reaction Ir(Me-amd)(CO)2* + O* → Ir(CO)2* + CH3NC(CH3)(O)NCH3* on Ir(111) precovered with 7.4 O per nm², 1.61 nm² cell, Me-amd: N,N'-dimethylacetamidinate; RPBE//rev-vdW-DF2 (remark: the barrier may be too high, as the path starts above the reactants' lowest state; a lower path may have been missed; only an estimate, as no saddle converged); E<sub>TS</sub> − E<sub>IS</sub>, with the reactants adsorbed separately as the initial state: 1.84 eV
transition state of the gas-phase reaction Ru(C2H5)Cp(CO)2 + C6H5OH → Ru(OC6H5)Cp(CO)2 + C2H6, singlet path, step 1 of 2; second reactant: a molecular model of a phenolic hydroxyl; surface modeled: an oxidised carbon mask, or a resist; ωB97X-D3(BJ); imaginary frequency magnitude: 949 cm-1; Ru–H distance for the extra bond between the two reactants: 1.97 Å; Ru–H Mayer BO (additional inter-reactant bond): 0.16; overall charge on the first reactant's atoms by Hirshfeld (stockholder) partitioning: 0.43 e
Si-Si bond cleavage in SiH(SiH<sub>3</sub>)<sub>2</sub>-SiH<sub>3</sub> (a cluster model of silicon) by HF<sub>2</sub>⁻ in aqueous solution, with 6 extra explicit water molecules and 1 M etchant, via an associative route; LC-ωPBE-D3(BJ)/SMD//B3LYP-D4 (remark: this method missed its lab check; no saddle was found, so a constrained structure stands in for it); ΔG(TS2, Si–Si cleavage) vs. separated reactants at 25 °C: 144.3 kJ/mol
sliding vdW heterobilayer (top layer PtS<sub>2</sub>, bottom layer HfS<sub>2</sub>, 0° twist, initial stacking AbC AbC, final stacking AbC BcA), anion positions in capital letters, lowest plane first, strained to remove the lattice mismatch; rev-vdW-DF2 (remark: not checked against measurements); peak interlayer shear stress out of AbC AbC stacking: 660 MPa
SiGe (F-43m) with V on 1.56% of the Ge sites (3.7×10²⁰ cm⁻³), ordered alloy, periodic array of neutral dopants, at the undoped r2SCAN lattice, no spin-orbit coupling; r2SCAN (remark: not checked against measurements); average energy of the majority-spin V d states in the valence band relative to the VB edge: -0.34 eV; bottom of the majority-spin V d level in the valence band (above the valence band edge): -0.45 eV; majority-spin V d level top in the VB, measured from the VBM: -0.18 eV; occupation of the majority-spin V d level in the valence band: 99 %; share on V of the majority-spin V d level in the valence band: 62 %
amorphous SiO<sub>2</sub> with one OH group per six Si atoms (Si<sub>36</sub>O<sub>75</sub>H<sub>6</sub> model), reaction Si-OH + HBr → Si-Br + H2O of one molecule with one Si-OH bond, at one 1.61 Å bond picked as typical, with the attacked Si bonded to 4 O, and the leaving O to 1 H and 1 Si at an angle of 125° to the bond, with the molecule beside it, before it reacts; r²SCAN+rVV10 (remark: the glass is a bond-switching model); Si(attacked)–O(leaving) distance: 1.61 Å; internuclear distance r between the attacked silicon and the bromine of the attacking molecule: 5.27 Å; distance between the Br of the molecule and the transferred H: 1.45 Å; distance of the transferred hydrogen atom from the leaving oxygen atom: 4.41 Å
p(2×2) asymmetric-dimer reconstruction of clean Ge(100), surface Ge atom (bonded to 2 Ge, and to C of the adsorbate; level with the adsorbate-free surface's top heavy atom) beside reacted CH2 (inserted into a surface Ge-Ge bond), adsorption density 0.78 nm⁻²; HSE06 ΔSCF on r²SCAN+rVV10 geometries (remark: a 3p hole stands in for the 3d one; other products may be lower); Ge 3d5/2 BE (vs. E<sub>vac</sub> of the adsorbate-free surface, one-point calibration to experiment): 33.50 eV; binding energy offset of the germanium 3d5/2 photoemission peak from the substrate's own peak: -0.32 eV
an Al vacancy near the interface of Si3N4 on the polar faces of Al0.25Ga0.75N, 3.2 Å into the Al0.25Ga0.75N from interface 1, the metal face, (0001), of Al0.25Ga0.75N against Si3N4, at a site bonded to 4 N, Fermi level at the VBM of Al0.25Ga0.75N, against fcc Al; HISS (remark: one site in one model; a hybrid's energy for a metal is a doubtful reference; not checked against measurements); formation energy of the defect with charge q = 0: 9.60 eV
conversion of surface-bound H<sub>2</sub>O to surface-bound OH and one H adatom on Rh(211) with acac preadsorbed at an areal density of 1.7 nm⁻², 1.78 nm² cell, acac: acetylacetonate; harmonic transition-state theory on rev-vdW-DF2 (remark: this method missed its lab check on clean surfaces' barriers; any barrier to entering the layer is left out); log10 of the reactive sticking probability at 300 °C, assuming no blocking by the layer: -2.4
ferroelectric orthorhombic hafnium(IV) oxide, complex formed by a fluorine atom occupying an oxygen lattice site and a hydrogen interstitial, charge -1, spin 1/2, on the O site with 3 Hf at a mean 2.10 Å, about C1 symmetry, nucleus: Hf with 7 O at 2.03 to 2.26 Å, 5.88 Å from the atom with the most spin; HSE06 (remark: hardly checked against measurements for such a metal; this charge is never the stable one; the electron may be partly the host's own; the orbital term is left out, and may be large; the isotropic part lacks core polarization); smallest-magnitude principal value of the ¹⁷⁷Hf hyperfine tensor: 22.5 MHz; principal component of A(¹⁷⁷Hf) with the second-largest magnitude: 23.2 MHz; ¹⁷⁷Hf principal hyperfine coupling constant (largest in magnitude): 24.2 MHz
wurtzite zinc monoxide, copper atom occupying a zinc lattice site, charge state +1, 2 unpaired electrons; r2SCAN (remark: sensitive to a small gap between the defect's levels); on-site force constant of Cu along the softest direction: 9.5 eV/Å²; intermediate principal on-site spring constant k<sub>mid</sub> of copper: 11.4 eV/Å²; on-site IFC of Cu (stiffest axis): 13.0 eV/Å²
4H-SiC [P63mc], S on C's site next to interstitial F, 4H polytype, charge +1, Cs symmetry; PBEsol at r²SCAN's lattice (remark: further local modes may be missing); interatomic distance d_F–Si from the defect F, averaged over 3 adjacent Si atoms: 1.937 Å
amorphous indium gallium oxide with an atomic In:Ga ratio of 1:2, Ga atom (bonded to 5 O; 3.89 Å from the defect) at an O vacancy holding one H (charge +1; as H on metal; the missing O was bonded to 1 In and 2 Ga; nearest metals Ga at 1.8 Å, Ga at 1.9 Å, In at 2.1 Å, Ga at 3.0 Å and Ga at 3.3 Å); LAK on r²SCAN geometries (remark: such values missed their lab check; a learned potential made the glass); ⁷¹Ga quadrupole coupling constant (C_Q): 9.7 MHz
cubic Y2O3 [Ia-3], Si on Y's site next to a vacancy of O, charge +3, C1 symmetry, local vibrational mode: the 3rd highest of 4, mainly a stretch of O-Si; HSE06 at r²SCAN's lattice (remark: its lab check passed, but had no case like this); vibrational frequency in the harmonic approximation: 772 cm-1
Ga3AlP4 [P-43m], Au on Al's site, an ordered alloy; r²SCAN with HSE06 band edges; no-phonon line energy for hole trapping by the defect in charge state -2: 1.23 eV; reorganisation energy λ for hole capture by a centre of charge -2: 0.16 eV; average phonon energy ⟨ħω⟩ for hole trapping at a defect of charge -2: 28 meV; Huang–Rhys factor (lower bound) for hole capture in the -2 charge state: 5.6; classical activation energy for non-radiative capture of a hole by the defect with charge -2: 1.80 eV; free-to-bound emission linewidth at 300 K (hole capture in charge state -2): 0.22 eV
reaction Ru(EtCp)2* → Ru(cyclo[C(CHCH3)CHCHCHCH])(EtCp)* + H* on Al-terminated RuAl(100) precovered with 1.9 CH3CH(CH2)CH3 per nm², surface cell area 1.61 nm²; harmonic transition-state theory on rev-vdW-DF2 (remark: this method missed its lab check on clean surfaces' barriers; any barrier to entering the layer is left out; may be too fast, as any rise to the separated fragments isn't counted); log10 of the reactive sticking probability at 300 °C, assuming no blocking by the layer: -5.1
an O vacancy with added H near the interface of amorphous HfO2 on amorphous Al2O3, 0.9 Å into the amorphous HfO2 from interface 1; r2SCAN (remark: one site in one model; a metastable level in HSE06; the glass itself may hold the carrier; the passivant doesn't stay bonded at the defect; includes a wider rearrangement of the stack; the same calculation in HSE06 missed its lab check); ε(+3/+2) − E<sub>VBM</sub>, a-HfO<sub>2</sub>: 4.18 eV; ε(+2/+1) − E<sub>VBM</sub>, a-HfO<sub>2</sub>: 0.52 eV
amorphous SiO2 of ordinary density, built by bond switching, reaction Si-O + HCl → Si-Cl + H-O of one molecule with one Si-O bond, at one 1.62 Å bond picked as typical, with the attacked Si bonded to 4 O, and the leaving O to 2 Si at an angle of 156° to the bond, in the product; r²SCAN+rVV10 (remark: the glass is a bond-switching model; the attacked bond doesn't fully break); Si(attacked)–O(leaving) distance: 1.81 Å; internuclear distance r between the attacked silicon and the chlorine of the attacking molecule: 2.23 Å; distance between the Cl of the molecule and the transferred H: 3.67 Å; distance of the transferred hydrogen atom from the leaving oxygen atom: 1.03 Å
wurtzite gallium mononitride, complex formed by an iron atom occupying a gallium lattice site and a fluorine interstitial, overall spin moment 4 μB when the defect charge is 0, 5 μB when it is -1; HSE06 (remark: the same atoms are lower as another defect); configuration-coordinate difference ΔQ between the q = 0 and q = -1 equilibrium geometries: 1.25 amu^½ Å; largest single-atom relaxation between charge states 0 and -1: 0.14 Å
InF<sub>3</sub>(01-12), ligand transfer F* + SiBr4 → Br* + SiFBr3, which hands Br to a top In atom (originally bonded to 6 F), 1.17 nm² surface cell; transition-state theory on rev-vdW-DF2//r²SCAN+rVV10 (remark: r2SCAN+rVV10 missed its lab check on barriers); log10 of the pseudo-first-order rate constant in s⁻¹ per free site, from the gas at 1 Torr and 150 °C: 0.9; log10 of the pseudo-first-order rate constant in s⁻¹ per free site, from the gas at 1 Torr and 250 °C: 0.8; log10 of the pseudo-first-order rate constant in s⁻¹ per free site, from the gas at 1 Torr and 350 °C: 0.8; base-10 logarithm of the forward rate constant in s⁻¹ at 150 °C, with the adsorbed state as the initial state: 9.0; base-10 logarithm of the forward rate constant in s⁻¹ at 250 °C, with the adsorbed state as the initial state: 9.7; base-10 logarithm of the forward rate constant in s⁻¹ at 350 °C, with the adsorbed state as the initial state: 10.1
iridium(IV) oxide [P4<sub>2</sub>/mnm, no. 136], N bound to the Ir vacancy; PBEsol on rescaled r²SCAN geometries (remark: not checked against measurements); log10 of the vacancy concentration per host atom required to trap 50% of the N at 100 °C: -35.8; log10 of the vacancy concentration per host atom required to trap 50% of the N at 400 °C: -19.9; log10 of the vacancy concentration per host atom required to trap 50% of the N at 800 °C: -12.5
Ru self-diffusion along the coincidence interface of Ru(0001) with β-Si3N4(0001), 25:3 coincidence cell, rotation angle 30°, Si<sub>3</sub>N<sub>4</sub> strained by 2.6% and 2.6%; PBEsol (remark: the same calculation in r2SCAN missed its lab check; an idealized interface); energy barrier for migration of ruthenium self-interstitials parallel to [2-1-10]: 2.37 eV; energy barrier for migration of ruthenium self-interstitials parallel to [01-10]: 2.37 eV
tungsten silicide [I4/mmm, no. 139], helium interstitial migration, direction of maximum diffusivity, which lies in the (001) plane; RPBE + harmonic transition-state theory on rescaled r²SCAN geometries and vibrations (remark: not checked against measurements; most of the impurity would be trapped at vacancies, so a measured diffusivity would be lower); log₁₀ D (D in m²/s) at 100 °C: -13.9; log₁₀ D (D in m²/s) at 400 °C: -10.3; log₁₀ D (D in m²/s) at 800 °C: -8.6; diffusion activation energy Q (from the slope of the Arrhenius plot at 400 °C): 0.60 eV; common logarithm of the diffusion frequency factor D₀ in m²/s at 400 °C: -5.8
β-Si<sub>3</sub>N<sub>4</sub>(0001) terminated with 6.0 NH<sub>2</sub> and 6.0 NH groups per nm², reaction N-GaEt2* + N2H4 → N-GaEt(NHNH2)* + C2H6 (co-reactant's ligand exchange; following N-H* + GaEt3 → N-GaEt2* + C2H6; the grafted Ga is bonded to one N and one NH2 of the surface), 1.50 nm² supercell; rev-vdW-DF2//r²SCAN+rVV10 (remark: not checked against measurements); pre-reaction adsorption energy (negative = energetically favorable): -0.55 eV; energy of reaction ΔE<sub>r</sub> (reactants and products both separated): -0.59 eV; final-state energy with the by-product desorbed, referenced to the isolated reactants (best site found): -1.04 eV; reaction energy from isolated reactants to adsorbed products (before desorption): -0.85 eV; volatile by-product desorption energy: 0.26 eV
titanium(IV) carbide [Fm-3m, no. 225], nitrogen interstitial migration, N substitutional on a C site by kick-out in the ground state, highest saddle of 3D migration, N coordinated by 1 C; r2SCAN; lower local-mode energy ħω_⊥ of nitrogen transverse to the path (frozen host): 76 meV; upper local-mode energy ħω_⊥ of nitrogen transverse to the path (frozen host): 91 meV
aluminium [Fm-3m, no. 225], sulfur interstitial, H<sub>2</sub>S and H<sub>2</sub> partial pressures of 1 bar each, compound formation neglected; r²SCAN+rVV10 on rescaled r²SCAN geometries (remark: not checked against measurements); log10 of the sulfur solubility (atoms per host atom) at 100 °C: -31.1; log10 of the sulfur solubility (atoms per host atom) at 400 °C: -18.3; log10 of the sulfur solubility (atoms per host atom) at 800 °C: -12.2
amorphous In-Ga-Zn oxide (In:Ga:Zn = 3:1:1), Ga atom (bonded to 4 O; 3.64 Å from the defect) at interstitial H (charge -1; as H on metal; nearest metals In at 1.7 Å, Ga at 2.4 Å, Ga at 2.9 Å, In at 2.9 Å and In at 3.2 Å); LAK on r²SCAN geometries (remark: such values missed their lab check; a learned potential made the glass; usually not the lowest form at this charge); ⁷¹Ga quadrupole coupling constant (C_Q): -23.5 MHz
O vacancy near the amorphous HfO<sub>2</sub>/amorphous SiO<sub>2</sub> interface, 0.8 Å deep in a-SiO<sub>2</sub>, measured from interface 1; r2SCAN (remark: one site in one model; a metastable level in HSE06; a lower state of another sort isn't counted; the same calculation in HSE06 missed its lab check); ε(-1/-2) − E<sub>VBM</sub>, a-HfO<sub>2</sub>: 3.77 eV
a single Hf adatom at a B step (with a triangular microfacet) of Pd(111); transition-state theory on PBEsol (remark: the same calculation in r2SCAN+rVV10 missed its lab check on barriers; the adatom is metastable, as it's lower once it enters or rearranges the surface; the program warned about an electronic state); step-down hop rate per path at 25 °C: 1.7e-10 s⁻¹; step-down hop rate per path at 100 °C: 4.1e-06 s⁻¹; step-down hop rate per path at 250 °C: 0.41 s⁻¹; step-down hop rate per path at 400 °C: 240 s⁻¹
titanium tantalum nitride (TiTaN<sub>2</sub>) [I4<sub>1</sub>/amd, no. 141], cadmium interstitial migration, ordered alloy; r2SCAN (remark: not checked against measurements); diffusion barrier along [100]: 1.45 eV; 3D migration barrier: 1.92 eV; solution energy at the highest saddle point, relative to bulk Cd: 13.11 eV; ΔE (true interstitial − most stable form, on a host atom's site): 0.64 eV; interstitial migration energy E<sub>m</sub> along a path that never takes a substitutional site: 1.28 eV
aqueous H<sub>3</sub>PO<sub>4</sub>-assisted hydrolysis intermediate for Si-Ge bond scission in the SiGe model cluster Si(GeH<sub>3</sub>)<sub>2</sub>(OH)-GeH<sub>3</sub>, 3 further explicit waters, etchant at 1 mol/L, direct path with no adduct; at this point: with the bond broken and a new group on the center; B3LYP-D4/C-PCM; r(Si–Ge_leaving): 4.244 Å
a C vacancy near the interface of SiO2 on the polar faces of 4H-SiC (model 3), 0.7 Å into the 4H-SiC from interface 2, the C face, (000-1), of 4H-SiC against SiO2, at a site bonded to 4 Si; TASK (remark: one site in one model; a metastable level in HSE06; the defect moves or rebonds away from this site; not converged with the cell's size; the same calculation in HSE06 missed its lab check); Fermi level above the 4H-SiC VBM at which charge states +2 and +1 have equal formation energy: 2.43 eV